Task: estimate the LDA on rescaled PBEsol geometries result for the densely packed step exposing a triangular microfacet (step B) on the (111) facet of Rh [Fm3̄m] (unreconstructed, one layer high, from the vicinal (553) surface with terraces 10.0 Å wide) (remark: such dipoles came out smaller than the few measured ones).
Answer: step dipole moment per repeat unit (positive when it reduces the work function) 0.194 D

Task: estimate the DFT-PBEsol result for the [01̄1] step (for a miscut toward (100)) on the (211) surface of Mo [Im3̄m] (unreconstructed, one layer high, from the vicinal (411) surface with terraces 4.5 Å wide) (remark: such dipoles came out smaller than the few measured ones).
Answer: step dipole moment per repeat unit (positive when it reduces the work function) 0.145 D

Task: estimate the LDA on rescaled PBEsol geometries result for the densely packed step exposing a triangular microfacet (step B) on the (111) facet of NiSi₂ (fluorite structure, unreconstructed, terrace ending in a whole Si-Ni-Si layer, one layer high, from the vicinal (110) surface with terraces 4.4 Å wide, third lowest-energy edge termination in PBEsol at midway chemical potentials, whose least coordinated atom is Si with 3 neighbours, with 1 more Si atom per period than the crystal and its terraces would have) (remark: such dipoles came out smaller than the few measured ones).
Answer: step dipole moment per repeat unit (positive when it reduces the work function) -0.183 D

Q: What does LDA on rescaled PBEsol geometries give for the step along [011] on the Al-terminated (100) surface of NiAl [Pm3̄m] (unreconstructed, one layer high, from the vicinal (5 -1 1) surface with terraces 10.1 Å wide, lowest-energy edge termination in PBEsol at midway chemical potentials, whose least coordinated atom is Al with 7 neighbours, with 1 fewer Al atom per period than the crystal and its terraces would have) (remark: such dipoles came out smaller than the few measured ones)?
A: The step dipole moment per repeat unit (positive when it reduces the work function) is -0.176 D.

Q: What does DFT-PBEsol give for the step running along the [011] direction on the (100) facet of Al [Fm3̄m] (unreconstructed, one layer high, from the vicinal (5 -1 1) surface with terraces 7.1 Å wide) (remark: such dipoles came out smaller than the few measured ones)?
A: The step dipole moment per repeat unit (positive when it reduces the work function) is 0.041 D.

Task: estimate the DFT-PBEsol result for the B step (close-packed, with a triangular microfacet) on the (111) surface of Pt [Fm-3m] (unreconstructed, one layer high, from the vicinal (775) surface with terraces 15.2 Å wide) (remark: such dipoles came out smaller than the few measured ones).
Answer: step dipole moment per repeat unit (positive when it reduces the work function) 0.152 D

Q: What does r2SCAN+rVV10 on rescaled PBEsol geometries give for the step running along the [11̄1] direction on the (110) facet of RuAl [Pm3̄m] (unreconstructed, one layer high, from the vicinal (6 5 -1) surface with terraces 13.4 Å wide) (remark: run without spin, though a magnetic state lies lower; such dipoles came out smaller than the few measured ones)?
A: The step dipole moment per repeat unit (positive when it reduces the work function) is 0.081 D.

Q: What does DFT-PBEsol give for the open ledge with line direction [112̄] on the (111)-oriented surface of Cu [Fm3̄m] (unreconstructed, one layer high, from the vicinal (465) surface with terraces 12.6 Å wide) (remark: such dipoles came out smaller than the few measured ones)?
A: The step dipole moment per repeat unit (positive when it reduces the work function) is 0.275 D.

Q: What does RPBE on rescaled PBEsol geometries give for the step running along the [11̄0] direction on the (110) facet of MoSi₂ (C11b structure, unreconstructed, one layer high, from the vicinal (2 2 -1) surface with terraces 15.6 Å wide, lowest-energy edge termination in PBEsol at midway chemical potentials, whose least coordinated atom is Si with 5 neighbours, with 1 more Si atom per period than the crystal and its terraces would have) (remark: such dipoles came out smaller than the few measured ones)?
A: The step dipole moment per repeat unit (positive when it reduces the work function) is -0.183 D.

Task: estimate the RPBE on rescaled PBEsol geometries result for the A step (close-packed, with a square microfacet) on the (111) surface of CoSi2 (fluorite structure, unreconstructed, terrace ending in a whole Si-Co-Si layer, one layer high, from the vicinal (113) surface with terraces 5.4 Å wide, lowest-energy edge termination in PBEsol at midway chemical potentials, whose least coordinated atom is Si with 5 neighbours, with 1 more Si atom per period than the crystal and its terraces would have) (remark: such dipoles came out smaller than the few measured ones).
Answer: step dipole moment per repeat unit (positive when it reduces the work function) 0.227 D

Q: What does RPBE on rescaled PBEsol geometries give for the type-B close-packed step edge with a triangular microfacet on the N-terminated (111) face of TiN [Fm3̄m] (unreconstructed, one layer high, from the vicinal (553) surface with terraces 11.2 Å wide, second lowest-energy edge termination in PBEsol at midway chemical potentials, whose least coordinated atom is N with 2 neighbours, with 0.33 more N atoms per period than the crystal and its terraces would have) (remark: such dipoles came out smaller than the few measured ones)?
A: The step dipole moment per repeat unit (positive when it reduces the work function) is -0.184 D.

Q: What does DFT-PBEsol give for the step running along the [001] direction on the (110) facet of Ta [Im3̄m] (unreconstructed, one layer high, from the vicinal (750) surface with terraces 13.9 Å wide) (remark: such dipoles came out smaller than the few measured ones)?
A: The step dipole moment per repeat unit (positive when it reduces the work function) is 0.455 D.

Q: What does RPBE on rescaled PBEsol geometries give for the step along [3-31] on the (110) surface of WSi2 (C11b structure, unreconstructed, one layer high, from the vicinal (3 2 -3) surface with terraces 5.7 Å wide) (remark: such dipoles came out smaller than the few measured ones)?
A: The step dipole moment per repeat unit (positive when it reduces the work function) is -0.088 D.

Task: estimate the DFT-PBEsol result for the step along [0001] on the (10-10) surface of Ru [P63/mmc] (unreconstructed, terrace ending in a close pair of planes, one layer high, from the vicinal (4-1-30) surface with terraces 9.4 Å wide, second lowest-energy edge termination in PBEsol, whose least coordinated atom is Ru with 5 neighbours) (remark: such dipoles came out smaller than the few measured ones).
Answer: step dipole moment per repeat unit (positive when it reduces the work function) 0.406 D

Q: What does r2SCAN+rVV10 on rescaled PBEsol geometries give for the step along [011] on the (100) surface of Ir [Fm-3m] (unreconstructed, one layer high, from the vicinal (7 -1 1) surface with terraces 9.5 Å wide) (remark: such dipoles came out smaller than the few measured ones)?
A: The step dipole moment per repeat unit (positive when it reduces the work function) is 0.127 D.

Q: What does LDA on rescaled PBEsol geometries give for the close-packed steps (A and B in turn) on the (0001) surface of Co [P63/mmc] (unreconstructed, one layer high, from the vicinal (01-18) surface with terraces 8.5 Å wide, mean of two alternating steps) (remark: such dipoles came out smaller than the few measured ones)?
A: The step dipole moment per repeat unit (positive when it reduces the work function) is 0.178 D.

Task: estimate the DFT-PBEsol result for the step along [1-11] on the (110) surface of W [Im-3m] (unreconstructed, one layer high, from the vicinal (5 4 -1) surface with terraces 11.6 Å wide) (remark: such dipoles came out smaller than the few measured ones).
Answer: step dipole moment per repeat unit (positive when it reduces the work function) 0.167 D